First-principles data

- AlN(10$\bar{1}$0) with one NH$_2$ adsorbed at each top-layer Al site and one H at each top-layer N site, Si atom (in C4H13N2Si; bonded to H and 2 N, and to N of the surface) of the adsorbed product of the step N-H* + SiH(NMe2)3 → N-SiH(NMe2)2* + HNMe2, 1.08 nm⁻² coverage: r2SCAN ΔSCF on r2SCAN+rVV10 geometries (remark: not checked against measurements; the product may have lower forms) core-level Si 2p3/2 binding-energy shift (relative to Si bonded to H and 3 N in gaseous SiH(NMe2)3) -1.12 eV, initial-state part of the Si 2p3/2 shift (relative to Si bonded to H and 3 N in gaseous SiH(NMe2)3) -0.15 eV, final-state (screening) part of the Si 2p3/2 shift (relative to Si bonded to H and 3 N in gaseous SiH(NMe2)3) -0.97 eV
- gaseous silicon difluoride (SiF2), Si atom (bonded to 2 F), isolated molecule: all-electron r2SCAN ΔSCF on r2SCAN+rVV10 geometries core-level Si 2p3/2 binding-energy shift (relative to Si bonded to 4 H in gaseous SiH4) 2.80 eV
- pristine β-Ga$_2$O$_3$(010), Si atom (in H8NSi3; bonded to 3 H and N; Si-N 1.78 Å) of reacted trisilylamine (split into H8NSi3 (on Ga and O) and H (on Ga)), 0.73 nm⁻² coverage: PBEsol ΔSCF on r2SCAN+rVV10 geometries (remark: not checked against measurements; the surface is metastable, as it has a lower form; other products may be lower) core-level Si 2p3/2 binding-energy shift (relative to Si bonded to 3 H and N in gaseous SiH3(NSi2H6)) 0.65 eV
- α-cristobalite SiO2(101) with 4.9 single silanols per nm², Si atom (in C3H9O4Si; bonded to 2 O and C, and to O of the surface) of the adsorbed product of the step O-SiHMe(OEt)* + O3 → O-SiMe(OEt)(OOOH)* (earlier: SiHMe(OEt)2 binds at O-H and loses OEt as EtOH), coverage 0.61 per nm²: r2SCAN ΔSCF on r2SCAN+rVV10 geometries (remark: not checked against measurements; the product may have lower forms) core-level Si 2p3/2 binding-energy shift (relative to Si bonded to H, 2 O and C in gaseous SiHMe(OEt)2) 1.17 eV, initial-state part of the Si 2p3/2 shift (relative to Si bonded to H, 2 O and C in gaseous SiHMe(OEt)2) 1.78 eV, final-state (screening) part of the Si 2p3/2 shift (relative to Si bonded to H, 2 O and C in gaseous SiHMe(OEt)2) -0.61 eV
- (111)-oriented CoSi$_2$ with a bare surface ending in the atomic planes Si, Co, Si, Si atom (bonded to 3 H, and to Co and Si of the surface) of intact adsorbed SiH3, 0.91 nm⁻² coverage: r2SCAN ΔSCF on r2SCAN+rVV10 geometries (remark: not checked against measurements) core-level Si 2p3/2 binding-energy shift (relative to Si bonded to 4 H in gaseous SiH4, after adding the adsorbate-free surface's work function) -1.90 eV, initial-state part of the Si 2p3/2 shift (relative to Si bonded to 4 H in gaseous SiH4, after adding the adsorbate-free surface's work function) 1.61 eV, final-state (screening) part of the Si 2p3/2 shift (relative to Si bonded to 4 H in gaseous SiH4, after adding the adsorbate-free surface's work function) -3.51 eV
- Ru(0001), with a full layer of H in fcc hollows, Si atom (bonded to H and 2 Cl, and to 3 Ru of the surface) of intact adsorbed SiCl2, coverage 0.99 per nm²: r2SCAN ΔSCF on r2SCAN+rVV10 geometries (remark: not checked against measurements; a bond of the surface opens) core-level Si 2p3/2 binding-energy shift (relative to Si bonded to 2 Cl in gaseous SiCl2, after adding the adsorbate-free surface's work function) -3.30 eV, initial-state part of the Si 2p3/2 shift (relative to Si bonded to 2 Cl in gaseous SiCl2, after adding the adsorbate-free surface's work function) 0.13 eV, final-state (screening) part of the Si 2p3/2 shift (relative to Si bonded to 2 Cl in gaseous SiCl2, after adding the adsorbate-free surface's work function) -3.43 eV
- amorphous HfO$_2$ with a surface OH density of 6.7 nm⁻², Si atom (bonded to O and 3 C) of intact adsorbed SiMe3(OH), 0.84 nm⁻² coverage: HSE06 ΔSCF on r2SCAN+rVV10 geometries (remark: not checked against measurements; one small patch, and a learned potential made the glass) core-level Si 2p3/2 binding-energy shift (relative to Si bonded to O and 3 C in gaseous SiMe3(OH)) -0.68 eV
- bare, distorted (100) surface of cubic TaN, Si atom (in SiH; bonded to H, and to N and 2 Ta of the surface) of reacted SiH3 (split into SiH (on N and Ta) and 2 × H (on Ta)), 0.65 nm⁻² coverage: PBEsol ΔSCF on r2SCAN+rVV10 geometries (remark: not checked against measurements; the thin slab distorts; the surface is metastable, as it has a lower form; the slab is probably too thin, so it may be 0.4 eV off; other products may be lower) core-level Si 2p3/2 binding-energy shift (relative to Si bonded to 4 H in gaseous SiH4, after adding the adsorbate-free surface's work function) -3.90 eV